Calculated properties

Compound	Case	Theory	Remark	Result
amorphous In-Ga oxide (In:Ga = 1:1)	Ga atom (neighbours O at 1.81, 1.84, 1.85 and 1.89 Å; nearest metal Ga at 3.08 Å; 4.64 Å from the defect) at an O vacancy (charge +1; the missing O was bonded to 3 Ga; nearest metals Ga at 2.0 Å, Ga at 2.0 Å, Ga at 2.4 Å, In at 3.4 Å and Ga at 3.7 Å)	r2SCAN	not checked against measurements; a learned potential made the glass; it may ionize in a larger cell; this method's Ga and In couplings were 30 to 70% too small in two measured radicals; the isotropic part lacks core polarization; this form is never the stable one in HSE06	A<sub>iso</sub>(⁶⁹Ga) 133 MHz; ⁶⁹Ga hyperfine tensor eigenvalue closest to zero 129 MHz; ⁶⁹Ga hyperfine tensor eigenvalue of second-largest magnitude 130 MHz; largest-magnitude ⁶⁹Ga A-tensor principal component 140 MHz
RuO<sub>4</sub> adsorption on clean Ia-3 Y<sub>2</sub>O<sub>3</sub>(111)	adsorbed without dissociation, 0.52/nm²	HSE06-D3//r2SCAN+rVV10	not checked against measurements; the program warned about an electronic state; the gap nearly closes, so it's sensitive to the cell and method	E<sub>ad</sub> (negative values indicate attraction to the surface) -1.34 eV
MoSi<sub>2</sub> (C11b structure) with Mo replaced by Mn at the (112)[1-10] STGB	solute coverage of 4.89 nm⁻²	LDA	the functionals differ on the solute's moment	magnetic moment of the Mn solute 0.00 μ_B
O vacancy with added H and F near the interface of amorphous Al<sub>2</sub>O<sub>3</sub> on amorphous InGaZn<sub>4</sub>O<sub>7</sub>	distance from interface 1 into the amorphous Al<sub>2</sub>O<sub>3</sub>: 0.2 Å	TASK	one site in one model; shallow levels aren't counted	stable charge state at the VBM of amorphous InGaZn<sub>4</sub>O<sub>7</sub> 2 e; charge state of lowest formation energy at the conduction band minimum of amorphous InGaZn<sub>4</sub>O<sub>7</sub> 0.00 e